Computed values

## Sc2FeCo3 in P63/mmc, (10-10) surface, 8.4 Å film
GGA-PBEsol results
surface energy: 2.20 J m⁻²

## InAl4AsSb4 in R3m, (11-20) surface, 4.3 Å film
SevenNet-l3i5 (machine-learned potential) results
surface energy: 0.39 J m⁻²